DFT results

Ca5Ge2N6 (C2/c) by DFT-r2SCAN => electron band mass 0.33 m0
GdFr2F6 (P-62m, #189) by DFT-r2SCAN => atomic volume 19.6 Å³ per atom